DFT results

Crystal	Space group	System	Theory	Remark	Surface energy per unit area [J m⁻²]	experiment
monoclinic GaAlBAs3	Cm, No. 8	(010) surface plane, thickness t = 3.8 Å	HSE	-	0.6	-
hexagonal Mg4IrRhGe2	P-6m2, No. 187	(11-20) surface plane, thickness t = 6.4 Å	PET-OMat-S (machine-learned potential)	-	1.1	-
monoclinic AlB5N6	C2, No. 5	(100) surface plane, thickness t = 7.9 Å	MACE-MPA-0 (machine-learned potential)	-	2.1	-
cubic IrRh3	Pm-3m, No. 221	(111) surface plane, thickness t = 6.6 Å	r²SCAN+SOC	-	2.3	-
tetragonal CaAl4	I4/mmm, No. 139	(100) surface plane, thickness t = 6.4 Å	HSE	doubtful: it includes the strain energy of another functional's geometry	0.9	-
tetragonal MnFe2Ni3	P4/mmm, No. 123	(101) surface plane, thickness t = 4.8 Å	DFT-LDA	doubtful: it includes the strain energy of another functional's geometry	3.4	-
tetragonal Sr3YZn4	P4/mmm, No. 123	(110) surface plane, thickness t = 10.6 Å	HSE	doubtful: it includes the strain energy of another functional's geometry	0.6	-
orthorhombic Ta6Mo5Co	Immm, No. 71	(001) surface plane, thickness t = 20.2 Å	HISS	doubtful: it includes the strain energy of another functional's geometry	3.3	-
orthorhombic Rh2B	Pnma, No. 62	(010) surface plane, thickness t = 7.5 Å	SG4	doubtful: it includes the strain energy of another functional's geometry	2.4	-
monoclinic ordered GeSe0.5Te0.5	Cm, No. 8	(010) surface plane, thickness t = 10.1 Å	PET-MAD-S 1.6 (machine-learned potential)	-	0.4	-
IrAl6Si2	P-62m	(10-10) surface, 11.5 Å film	DFT-LDA	doubtful: it includes the strain energy of another functional's geometry	1.0	-
Se	Pm-3m	(111) surface, 6.4 Å film	GGA-PBEsol	-	0.8	Se (P3121): mean surface energy 0.291 J/m² (sessile drop)
monoclinic Y2PtSi	P2_1/m, No. 11	(001) surface plane, thickness t = 14.6 Å	r²SCAN+SOC	doubtful: it includes the strain energy of another functional's geometry	1.3	-
monoclinic Pt2Pd8Bi	C2/m, No. 12	(100) surface plane, thickness t = 6.9 Å	GGA-PBEsol	-	2.2	-
Co2GaGe2	P-3m1	(0001) surface, 9.4 Å film	GGA-PBEsol	-	1.3	-
Hg2CuTi-type Mn2CoGe	-	(110) surface plane, thickness t = 6.0 Å	MACE-MPA-0 (machine-learned potential)	-	1.7	-
orthorhombic TiWB2	Pmc2_1, No. 26	(010) surface plane, thickness t = 13.4 Å	BLYP	doubtful: it includes the strain energy of another functional's geometry	3.0	-
tetragonal Rb2PdH2	I4/mmm, No. 139	(001) surface plane, thickness t = 6.3 Å	HISS	doubtful: it includes the strain energy of another functional's geometry	0.1	-
MgHfNi2Bi2	I-42d	(110) surface, 4.4 Å film	r²SCAN	-	1.1	-
orthorhombic Sc2HfPd3Ge3	Amm2, No. 38	(110) surface plane, thickness t = 5.5 Å	PET-MAD-S 1.6 (machine-learned potential)	-	2.0	-
rhombohedral AgCu6	R-3, No. 148	(11-20) surface plane, thickness t = 6.8 Å	GGA-PBEsol	-	1.7	-
NiSi	Pmmn	(100) surface, 4.4 Å film	GGA-PBEsol	-	1.8	-
orthorhombic FePd3Cu	Cmcm, No. 63	(100) surface plane, thickness t = 3.9 Å	HISS	doubtful: it includes the strain energy of another functional's geometry	1.5	-
monoclinic Ca2Zn3Al	Cm, No. 8	(010) surface plane, thickness t = 8.9 Å	optB86b-vdW	doubtful: it includes the strain energy of another functional's geometry	1.1	-